First-principles data

We ran r²SCAN, against HSE06's band edges on an interstitial carbon atom (C_{i}) in Be2Sn2AsP3 in C2, No. 5 and found that its donor ionization energy ΔED from the conduction band edge is 0.73 eV and its ionization energy of the deepest defect level, measured from the nearer band edge is 0.73 eV.
When interstitial Al in alpha-PbO2-type SnO2 in Pbcn is calculated with a hydrogen-like model (on r²SCAN's band mass) (remark: a hydrogen-like estimate), the donor ionization energy ΔED from the conduction band edge is 0.02 eV and the ionization energy of the deepest defect level, measured from the nearer band edge is 0.19 eV.